Task: estimate the DFT (r2SCAN) result for barium dimolybdate (BaMo2O7) (space group P-1).
Answer: mass density 4.95 g cm⁻³, formation energy with respect to competing phases 18 meV atom⁻¹ and cohesive energy 5.78 eV atom⁻¹

Task: estimate the DFT (r2SCAN) result for MgSi5 (space group Cm).
Answer: mass density 2.30 g cm⁻³, formation energy with respect to competing phases 65 meV atom⁻¹, cohesive energy 4.16 eV atom⁻¹ and total density of states (TDOS) at EF 0.04 per eV per atom

Q: What does DFT (r2SCAN) give for La2FeGe4 (space group Amm2)?
A: The site magnetic moment (max.) is 2.45 Bohr magnetons, the μ0M is 0.00 T, the abs((N_↑ − N_↓)/(N_↑ + N_↓)) at EF is 0.00 % and the energy advantage of parallel spin alignment over the best alternative arrangement is -42 meV per magnetic atom.

Task: estimate the r²SCAN+DMFT at 600 K with a fixed double counting result for Fe6Rh2Pt (space group P-3m1) (double counting: fixed, bands: r2scan, kelvin: 600).
Answer: spectral weight on magnetic ions normalised to the total at the poorer edge of the DMFT energy gap, assigned 0 if there is no gap or a broad band sets it 0.00 % and mean persistent Fe moment (DMFT) 2.42 Bohr magnetons